First-principles data

Fe7HfZr [Cm], periodic 1/1 multilayer by GGA-PBEsol → average distance from Zr to its 16 nearest neighbors 2.873 Å, average distance from Hf to its 16 nearest neighbors 2.870 Å